Calculated properties

Crystal	Symmetry	System	Functional	Remark	Result	expt.
Ag3Sn4	P-1	-	DFT (PBEsol)	-	mean density of states in a window of roughly ±0.4 eV centred on EF 0.373 states/eV per atom	-
Ga4N2PAs	Pm	neutral vacancy on the P sublattice (V_{P}), 32-atom simulation cell	r2SCAN meta-GGA	-	avg. 1NN radial relaxation around the defect (+ outward, − inward) -0.139 Å; maximum host-atom displacement 0.508 Å	-
rubidium tetrachlorochromate(II)	I4/mmm	(100)-oriented surface, 7.4 Å slab	HSE06 hybrid DFT	-	max. atomic spin moment ms 3.624 μ_B	-
PdAu3In	Cmcm	(110)-oriented surface, 8.0 Å slab	HSE06 hybrid DFT	-	mean density of states in a window of roughly ±0.2 eV centred on EF 0.304 states/eV per atom	-
Mg2Au3AgHg3	Cm	-	DFT (PBEsol)	-	D_calc 13.59 g/cm^3; average nearest-neighbour interatomic distance 2.876 Å; unit cell dimension a 9.510 Å; lattice parameter b 4.084 Å; unit cell dimension c 8.961 Å; angle β between the conventional lattice vectors a and c 108.7 degrees	-
wurtzite ZnSe	P63mc	-	HSE06 hybrid DFT	-	calculated widest band gap in the vicinity of the Fermi level 2.573 eV; calculated HOMO-LUMO energy gap ΔEHL 2.573 eV	band gap = 2.8 eV (wurtzite, 0 K, direct)
CoAl2	P4/mmm	neutral Al on the Co site (Al_{Co}), 24-atom cell, Al-rich growth conditions	DFT-LDA	-	defect formation enthalpy ΔHf 1.20 eV	-
ZnIn2S2Se2	P1	As dopant on a S site (As_{S}) (site 2 of 2), 1 out of 10	DFT-LDA	doubtful: it includes the strain energy of another functional's geometry	substitutional energy 2.17 eV	-
CaPtGe	Imm2	(100) surface, 10.8 Å film	r2SCAN+rVV10	doubtful: it includes the strain energy of another functional's geometry	specific surface energy 1.32 J/m²	-
Nb4V2C3	P31m	(10-10)-oriented surface, 9.1 Å slab	HISS	-	vacuum work function 3.26 eV	-
RbKPdBr4	Pmmm	-	r2SCAN+D3(BJ)	-	calculated widest band gap in the vicinity of the Fermi level 1.450 eV; calculated HOMO-LUMO energy gap ΔEHL 1.450 eV	-
LaRh2GaGe	I4mm	Si substituting for Ga, 1 in 5	r2SCAN+SOC	doubtful: it includes the strain energy of another functional's geometry	substitutional energy -0.60 eV	-
Y2Pd2In	P4/mbm	-	HISS	-	calculated Eg 0.00 eV	-
SrCaBi2O6	R3	-	HSE12	-	calculated Eg 1.58 eV	-
Rb2TaSCl5	I4mm	-	HSE06+SOC	-	calculated widest band gap in the vicinity of the Fermi level 3.329 eV; calculated HOMO-LUMO energy gap ΔEHL 3.329 eV	-
HgZn4S5	I-4	neutral Zn interstitial, 40-atom cell	evGW@r2SCAN	-	calculated HOMO-LUMO energy gap ΔEHL 1.803 eV	-
perovskite SrHfS3	Pnma	-	DFT (PBEsol)	-	volume 22.6 Å³/atom	-
In2GaN3	R3	neutral vacancy on the Ga sublattice (V_{Ga}) (site 1 of 2), 24-atom simulation cell	HSE06 hybrid DFT	-	calculated widest band gap in the vicinity of the Fermi level 0.615 eV; calculated HOMO-LUMO energy gap ΔEHL 0.615 eV; net spin magnetic moment per cell 3 μ_B; max. atomic spin moment ms 0.609 μ_B	-
Ta4NbC5	I4/m	(001)-oriented surface, 4.4 Å slab	HSE06 hybrid DFT	doubtful: it includes the strain energy of another functional's geometry	specific surface energy 1.86 J/m²	-
HfCu2Al	P63/mmc	Si dopant on an Al site (Si_{Al}), 1 out of 8	vdW-DF3-opt1	-	mean density of states in a window of roughly ±0.4 eV centred on EF 0.356 states/eV per atom	-
Ta2Cr2O11	R-3m	-	r2SCAN+rVV10	-	calculated widest band gap in the vicinity of the Fermi level 2.208 eV; calculated HOMO-LUMO energy gap ΔEHL 2.208 eV	-
Pt2Te	P63/mmc	(10-10) surface, 13.5 Å film	r2SCAN meta-GGA	-	specific surface energy 1.38 J/m²	-
TiTaWMo	F-43m	Cr substituting for Mo, 1 in 8	HSE06 hybrid DFT	doubtful	substitutional energy 0.23 eV	-
In5P2As3	I-4m2	(100)-oriented surface, 6.4 Å slab	r2SCAN meta-GGA	-	specific surface energy 0.67 J/m²	-